At the DFT-HSE06 level, Cd on Ga's site next to interstitial F in wurtzite GaN (space group P63mc) (charge -1, spin 1/2, about C1 symmetry, nucleus: Ga with 4 N at 1.88 to 1.95 Å, 1.88 Å from the atom with the most spin) (remark: the isotropic part lacks core polarization) shows an isotropic ⁶⁹Ga hyperfine coupling a of -119 MHz and an axial ⁶⁹Ga hyperfine coupling b (A∥ = a + 2b) of 6.03 MHz.
According to DFT-HSE06, a defect pair of a C dopant on an O site and a Zn dopant on a Ga site in β-Ga2O3 (space group C2/m) (charge 0, spin 1/2, on the Ga site with 4 O at a mean 1.84 Å and the O site with 3 Ga at a mean 1.87 Å, about C1 symmetry, nucleus: Ga with 4 O at 1.92 to 2.18 Å and 1 C at 2.00 Å, 2.0 Å from the atom with the most spin) (remark: the isotropic part lacks core polarization) has an isotropic ⁶⁹Ga hyperfine coupling a of -74.7 MHz and an axial ⁶⁹Ga hyperfine coupling b (A∥ = a + 2b) of 4.82 MHz.